Relaxed structures from a DFT study of these cases:
- tris(acetylacetonato)ruthenium adsorbed on a full inhibitor layer of butanethiol (bound by BuSH → C4H9S* + ½ H2; 5.7 per nm²) on bare Ru(0001)
- the reaction Ru(acac)3 → C15H20O6Ru* + H* (by C-H scission; Ru(acac)3 = tris(acetylacetonato)ruthenium) at a full inhibitor layer of butanethiol (bound by BuSH → C4H9S* + ½ H2; 5.7 per nm²) on bare Ru(0001)
- the reaction Ru(acac)3 → Ru(acac)2* + acac* (Ru(acac)3 = tris(acetylacetonato)ruthenium) at a full inhibitor layer of butanethiol (bound by BuSH → C4H9S* + ½ H2; 5.7 per nm²) on bare Ru(0001)
- the reaction [C4H9S]* + Ru(acac)3 → acac* + [C4H9S]Ru(acac)2 (Ru(acac)3 = tris(acetylacetonato)ruthenium) at a full inhibitor layer of butanethiol (bound by BuSH → C4H9S* + ½ H2; 5.7 per nm²) on bare Ru(0001)
- tris(acetylacetonato)ruthenium adsorbed on a full inhibitor layer of butanethiol (bound by BuSH → C4H9S* + ½ H2; 5.7 per nm²), less one molecule per cell, on bare Ru(0001)
- the reaction Ru(acac)3 → C15H20O6Ru* + H* (by C-H scission; Ru(acac)3 = tris(acetylacetonato)ruthenium) at a full inhibitor layer of butanethiol (bound by BuSH → C4H9S* + ½ H2; 5.7 per nm²), less one molecule per cell, on bare Ru(0001)
- the reaction Ru(acac)3 → Ru(acac)2* + acac* (Ru(acac)3 = tris(acetylacetonato)ruthenium) at a full inhibitor layer of butanethiol (bound by BuSH → C4H9S* + ½ H2; 5.7 per nm²), less one molecule per cell, on bare Ru(0001)
- the reaction [C4H9S]* + Ru(acac)3 → acac* + [C4H9S]Ru(acac)2 (Ru(acac)3 = tris(acetylacetonato)ruthenium) at a full inhibitor layer of butanethiol (bound by BuSH → C4H9S* + ½ H2; 5.7 per nm²), less one molecule per cell, on bare Ru(0001)

They can include metastable forms and reference structures, such as a clean host or a free molecule. Learned potentials proposed many of the starting structures, and made any amorphous part.

A slab (C47H93O6Ru101S8, net moment 1.5 μB), relaxed in r2SCAN+rVV10 with the first 50 atoms held:
255
Lattice="13.485 0 0 -6.7425 11.6784 0 0 0 32.5" pbc="T T F"
Ru 0 1.557 6
Ru 2.697 1.557 6
Ru 5.394 1.557 6
Ru 8.091 1.557 6
Ru 10.788 1.557 6
Ru -1.349 3.893 6
Ru 1.348 3.893 6
Ru 4.045 3.893 6
Ru 6.742 3.893 6
Ru 9.439 3.893 6
Ru -2.697 6.229 6
Ru 0 6.229 6
Ru 2.697 6.229 6
Ru 5.394 6.229 6
Ru 8.091 6.229 6
Ru -4.046 8.564 6
Ru -1.349 8.564 6
Ru 1.348 8.564 6
Ru 4.045 8.564 6
Ru 6.742 8.564 6
Ru -5.394 10.9 6
Ru -2.697 10.9 6
Ru 0 10.9 6
Ru 2.697 10.9 6
Ru 5.394 10.9 6
Ru 1.348 0.779 8.126
Ru 4.045 0.779 8.126
Ru 6.742 0.779 8.126
Ru 9.439 0.779 8.126
Ru 12.136 0.779 8.126
Ru 0 3.114 8.126
Ru 2.697 3.114 8.126
Ru 5.394 3.114 8.126
Ru 8.091 3.114 8.126
Ru 10.788 3.114 8.126
Ru -1.349 5.45 8.126
Ru 1.348 5.45 8.126
Ru 4.045 5.45 8.126
Ru 6.742 5.45 8.126
Ru 9.439 5.45 8.126
Ru -2.697 7.786 8.126
Ru 0 7.786 8.126
Ru 2.697 7.786 8.126
Ru 5.394 7.786 8.126
Ru 8.091 7.786 8.126
Ru -4.046 10.121 8.126
Ru -1.349 10.121 8.126
Ru 1.348 10.121 8.126
Ru 4.045 10.121 8.126
Ru 6.742 10.121 8.126
Ru 2.688 1.56 10.248
Ru 5.387 1.557 10.239
Ru 8.092 1.554 10.234
Ru 10.788 1.559 10.229
Ru -1.359 3.89 10.245
Ru 6.736 3.899 10.249
Ru -2.702 6.24 10.222
Ru -0.007 6.23 10.234
Ru 5.4 6.233 10.242
Ru 8.092 6.231 10.249
Ru -4.044 8.571 10.232
Ru 4.052 8.563 10.234
Ru 6.741 8.563 10.248
Ru 0.008 10.906 10.247
Ru 2.701 10.905 10.226
Ru 0.011 1.545 10.261
Ru 1.356 3.885 10.251
Ru 4.04 3.891 10.257
Ru 9.443 3.894 10.253
Ru 2.698 6.23 10.271
Ru -1.348 8.553 10.252
Ru 1.354 8.559 10.261
Ru -5.386 10.908 10.264
Ru -2.701 10.902 10.259
Ru 5.396 10.903 10.268
Ru 1.372 0.784 12.326
Ru 4.017 0.765 12.326
Ru 6.785 0.778 12.308
Ru 9.44 0.761 12.296
Ru 0.007 3.137 12.315
Ru 5.409 3.103 12.316
Ru 10.785 3.106 12.319
Ru 8.083 3.157 12.31
Ru 4.047 5.415 12.325
Ru 9.425 5.424 12.32
Ru -1.355 5.452 12.299
Ru 1.324 5.467 12.307
Ru 6.74 5.469 12.28
Ru -2.695 7.759 12.309
Ru 0.007 7.817 12.336
Ru 2.695 7.767 12.33
Ru 5.422 7.769 12.335
Ru 8.071 7.78 12.318
Ru -4.043 10.146 12.341
Ru -1.348 10.119 12.303
Ru 1.335 10.13 12.317
Ru 4.039 10.103 12.308
Ru 6.754 10.138 12.301
Ru 12.158 0.759 12.381
Ru 2.689 3.14 12.361
H 0.036 0.037 13.395
S 5.413 1.482 14.005
S -4.041 8.53 14.007
S 4.096 8.572 14.035
S 10.702 1.528 14.052
S -0.183 4.628 14.082
S 0.083 9.333 14.113
S 3.578 4.248 14.302
S 8.652 4.368 14.277
H 7.27 6.29 14.883
H 6.013 10.304 14.878
H 2.247 6.108 15.138
H 6.452 4.758 15.246
C 7.407 5.287 15.303
H 8.859 1.181 15.498
H -2.001 4.008 15.46
C 2.622 5.18 15.573
H 1.757 8.587 15.614
C 9.93 1.045 15.667
C -0.984 4.314 15.71
H 6.668 8.897 15.685
H 3.39 11.652 15.738
C 5.116 1.312 15.811
H 1.771 4.556 15.849
C -3.998 8.423 15.845
C 0.706 8.833 15.784
C 4.543 9.036 15.77
C 5.914 9.684 15.778
H 4.049 1.509 15.946
H 5.307 0.256 16.014
H 0.172 7.913 16.024
H -1.454 6.364 16.106
H -3.295 7.619 16.074
H 3.757 9.72 16.104
H -4.21 10.549 16.071
H -0.442 3.475 16.155
H 8.487 8.111 16.153
H -2.566 9.965 16.208
H 7.03 2.135 16.372
H 4.387 6.023 16.442
H 4.491 8.126 16.371
H 5.685 3.261 16.482
C -3.601 9.735 16.483
C -0.955 5.527 16.612
H 0.981 10.825 16.579
C 5.976 2.223 16.665
C 7.957 5.351 16.718
H 8.955 5.801 16.687
H 10.11 2.857 16.786
C 3.517 5.443 16.769
H 0.082 5.831 16.786
H 0.626 1.545 16.921
C 10.422 1.811 16.873
H 11.516 1.81 16.919
C 0.515 9.876 16.87
H -6.287 10.933 16.945
H 5.535 11.448 16.939
H 1.995 2.803 17.001
H -0.555 10.073 16.997
C 6.171 10.56 16.997
H 8.096 4.334 17.104
H 3.912 4.495 17.158
H 6.816 7.107 17.21
H 2.283 7.059 17.429
C 1.304 2.146 17.511
C 7.071 6.144 17.669
H -2.691 5.053 17.793
H 6.121 5.62 17.798
C 2.765 6.182 17.87
C -1.626 5.247 17.956
C -3.76 9.68 18.001
H 8.768 1.153 18.077
C 5.805 1.877 18.143
H 2.181 9.33 18.133
C 9.86 1.217 18.162
H 1.958 5.54 18.242
C 1.087 9.377 18.201
H -4.815 9.516 18.244
H 2.965 0.144 18.252
H 10.222 0.186 18.276
H 6.177 0.861 18.308
C 5.95 9.881 18.336
H 4.738 1.851 18.388
H -1.207 4.333 18.392
H -1.7 7.36 18.447
H 0.75 8.348 18.358
H -3.218 8.812 18.393
H 6.518 8.951 18.42
H 4.895 9.633 18.495
H -2.199 11.081 18.5
H 4.428 7.313 18.697
C -3.269 10.951 18.669
C 1.355 2.012 18.885
H 7.577 2.917 18.854
C -1.445 6.409 18.924
H 8.656 6.944 18.908
H 6.083 3.84 19.014
C 7.729 6.376 19.021
C 3.651 6.618 19.027
C 6.512 2.838 19.084
H 2.932 3.459 19.051
H 6.264 10.546 19.137
H 9.891 3.063 19.289
H -0.407 6.476 19.259
H 1.059 11.233 19.342
C 10.254 2.035 19.383
C 0.673 10.214 19.404
O 0.547 1.147 19.46
H 11.339 2.066 19.496
H 7.979 5.427 19.503
H 4.152 5.761 19.485
H -0.415 10.269 19.483
C 2.328 2.773 19.632
H 7.076 6.935 19.695
H -3.455 10.946 19.745
H -2.075 6.301 19.809
H 3.069 7.115 19.807
H 6.42 2.51 20.121
H 9.847 1.609 20.302
H 1.045 9.774 20.33
H 3.397 9.997 20.467
H 4.3 4.03 20.84
H -4.308 8.528 20.909
C 2.635 2.659 20.962
O 5.354 11.636 21.203
Ru 0.38 0.926 21.422
O -0.63 2.641 21.438
H 10.796 4.22 21.427
O -5.352 10.869 21.399
C 3.775 9.938 21.492
C 5.201 10.406 21.506
C 3.744 3.459 21.58
C 7.6 9.743 21.66
O 2.055 1.862 21.818
C -4.902 8.619 21.822
C 6.226 9.492 21.772
H -1.271 5.157 21.868
H 3.668 8.916 21.85
H 8.098 7.668 22.03
H 5.93 8.476 21.999
H 4.429 2.789 22.104
H 3.163 10.61 22.095
C -1.961 4.39 22.224
H 3.333 4.144 22.327
C -1.207 3.117 22.476
H -4.212 8.865 22.631
H -2.473 4.752 23.113
O 0.157 0.632 23.393
C -1.185 2.563 23.758
C -0.527 1.391 24.153
H -1.728 3.098 24.526
C 12.877 0.935 25.581
H 5.619 11.65 25.619
H 0.398 0.774 25.97
H 12.35 1.645 26.214
